At the HSE06 ΔSCF on r2SCAN+rVV10 geometries level, a surface O atom (bonded to H and Si, and to Al of the adsorbate; 0.1 Å below the adsorbate-free surface's top heavy atom) beside the adsorbed product of the step O-AlEt2* + H2O → O-AlEt(OH)* + C2H6 (earlier: AlEt3 monomer binds at O-H and loses Et as C2H6) on α-cristobalite SiO2(101) surface with 4.9 single silanol groups per nm² (θ = 0.61 nm⁻²) (remark: its lab check passed, but had no case like this; the product may have lower forms) shows an E_B(O 1s) (adsorbate-free surface E_vac = 0, calibrated to one experimental line) of 539.99 eV and a ΔBE(O 1s) vs. the substrate peak of 2.04 eV.
According to PBEsol ΔSCF on r2SCAN+rVV10 geometries, an O atom (bonded to H and C, and to Mg of the surface) of intact adsorbed HCOOH on MgO(100) (clean surface) (θ = 0.71 nm⁻²) (remark: at best metastable, as a reacted form is lower) has an E_B(O 1s) (adsorbate-free surface E_vac = 0, calibrated to one experimental line) of 537.23 eV and a ΔBE(O 1s) vs. the substrate peak of 3.19 eV.
According to r2SCAN ΔSCF on r2SCAN+rVV10 geometries, a surface O atom (bonded to H and Al, and to Al of the adsorbate; donating an H bond to O; 0.2 Å above the adsorbate-free surface's top heavy atom) beside the adsorbed product of the step O-AlEt2* + H2O → O-AlEt(OH)* + C2H6 (earlier: AlEt3 monomer binds at O-H and loses Et as C2H6) on (0001)-oriented α-Al2O3 with its surface hydroxylated to 15.3 bridging OH per nm² (θ = 0.73 nm⁻²) (remark: its lab check passed, but had no case like this; the product may have lower forms) has an E_B(O 1s) (adsorbate-free surface E_vac = 0, calibrated to one experimental line) of 536.23 eV, a ΔBE(O 1s) vs. the substrate peak of 1.99 eV, an O 1s CLS in the initial-state approximation, relative to the substrate peak of 1.44 eV and a relaxation contribution to the O 1s chemical shift with respect to the substrate peak of 0.55 eV.
According to PBEsol ΔSCF on r2SCAN+rVV10 geometries, a surface O atom (bonded to Ga and In, and to Zn of the adsorbate; 1.0 Å below the adsorbate-free surface's top heavy atom; one of 2 alike) beside reacted ZnEt2 (split into C2H5Zn (on O) and C2H5 (on In)) on bare amorphous InGaZnO4 (coverage 0.86 per nm²) (remark: its lab check passed, but had no case like this; one small patch, and a learned potential made the glass; other products may be lower) has an E_B(O 1s) (adsorbate-free surface E_vac = 0, calibrated to one experimental line) of 535.94 eV and a ΔBE(O 1s) vs. the substrate peak of -0.14 eV.